Sr3BiF4 (P4/mmm) | DFT (r2SCAN) | lowest plasma energy ħω_p over all polarisations 0.03 eV | middle principal plasma frequency normalised by the highest 1 | total solar absorptance of a smooth, flat surface 48 % | light transmittance τ_v of a layer of thickness 10 nm under daylight illumination 98 % | plasmonic FOM (−Re ε/Im ε) at 633 nm 0.00 | reflectance at 633 nm 63 %
Ba₄Ir₆O₁₉ (I23, #197), wavelength: 633, thickness: 10 | DFT (r2SCAN) | lowest plasma energy ħω_p over all polarisations 0.66 eV | middle principal plasma frequency normalised by the highest 0.64 | spectral width of the transparent region above the lowest plasmon frequency 0.09 eV | reflectance at 633 nm 50 % | plasmonic FOM (−Re ε/Im ε) at 633 nm 1.11 | lightness L* 42
K₂In₂BiSb (P4/nmm, #129), wavelength: 1550, thickness: 10 | DFT (PBEsol) | lowest plasma energy ħω_p over all polarisations 0.77 eV | middle principal plasma frequency normalised by the highest 1 | reflectance at 1550 nm 66 % | plasmonic FOM (−Re ε/Im ε) at 1550 nm 1.95 | lightness L* 73 | a* (redness/greenness) 2
NbO₂ (I4₁/amd, #141) | DFT (r2SCAN) | lowest plasma energy ħω_p over all polarisations 2.02 eV | middle principal plasma frequency normalised by the highest 1 | total solar absorptance of a smooth, flat surface 39 % | light transmittance τ_v of a layer of thickness 10 nm under daylight illumination 57 % | plasmonic FOM (−Re ε/Im ε) at 633 nm 0.00 | reflectance at 633 nm 72 %
K₃Ba₂Bi₅O₁₅ (R-3m, #166) | r2SCAN+rVV10 | lowest plasma energy ħω_p over all polarisations 3.43 eV | middle principal plasma frequency normalised by the highest 1 | total solar absorptance of a smooth, flat surface 61 % | light transmittance τ_v of a layer of thickness 200 nm under daylight illumination 9 % | plasmonic FOM (−Re ε/Im ε) at 555 nm 0.00 | reflectance at 555 nm 10 %
Pd₅SnGe₂ (I4/mcm, #140), wavelength: 1240, thickness: 10 | DFT (r2SCAN) | lowest plasma energy ħω_p over all polarisations 3.95 eV | middle principal plasma frequency normalised by the highest 0.80 | reflectance at 1240 nm 66 % | plasmonic FOM (−Re ε/Im ε) at 1240 nm 0.18 | lightness L* 80 | a* (redness/greenness) -1
Na3SnBi2 (Pmma) | r2SCAN+rVV10 | lowest plasma energy ħω_p over all polarisations 2.79 eV | middle principal plasma frequency normalised by the highest 1 | total solar absorptance of a smooth, flat surface 26 % | light transmittance τ_v of a layer of thickness 10 nm under daylight illumination 71 % | plasmonic FOM (−Re ε/Im ε) at 1064 nm 5.54 | reflectance at 1064 nm 85 %
Y₂H₃F (Pn-3m, #224) | DFT (r2SCAN) | lowest plasma energy ħω_p over all polarisations 3.75 eV | middle principal plasma frequency normalised by the highest 1 | total solar absorptance of a smooth, flat surface 57 % | light transmittance τ_v of a layer of thickness 10 nm under daylight illumination 49 % | plasmonic FOM (−Re ε/Im ε) at 633 nm 0.00 | reflectance at 633 nm 25 %
Li₃CaY₁₂O₁₂N₄ (Im-3m, #229) | DFT (r2SCAN) | lowest plasma energy ħω_p over all polarisations 4.00 eV | middle principal plasma frequency normalised by the highest 1 | total solar absorptance of a smooth, flat surface 37 % | light transmittance τ_v of a layer of thickness 10 nm under daylight illumination 90 % | plasmonic FOM (−Re ε/Im ε) at 633 nm 2.16 | reflectance at 633 nm 69 %
MgHfZrN₃ (C2/m, #12) | DFT (r2SCAN) | lowest plasma energy ħω_p over all polarisations 4.73 eV | middle principal plasma frequency normalised by the highest 0.91 | total solar absorptance of a smooth, flat surface 50 % | light transmittance τ_v of a layer of thickness 200 nm under daylight illumination 7 % | plasmonic FOM (−Re ε/Im ε) at 555 nm 0.00 | reflectance at 555 nm 10 %
Sr2TiTaO6 (Fm-3m) | DFT (r2SCAN) | lowest plasma energy ħω_p over all polarisations 3.54 eV | middle principal plasma frequency normalised by the highest 1 | total solar absorptance of a smooth, flat surface 57 % | light transmittance τ_v of a layer of thickness 200 nm under daylight illumination 63 % | plasmonic FOM (−Re ε/Im ε) at 555 nm 0.00 | reflectance at 555 nm 4 %
K8TaMo7O24 (P4/mmm) | DFT (r2SCAN) | lowest plasma energy ħω_p over all polarisations 1.15 eV | middle principal plasma frequency normalised by the highest 1 | total solar absorptance of a smooth, flat surface 39 % | light transmittance τ_v of a layer of thickness 10 nm under daylight illumination 98 % | plasmonic FOM (−Re ε/Im ε) at 633 nm 2.56 | reflectance at 633 nm 68 %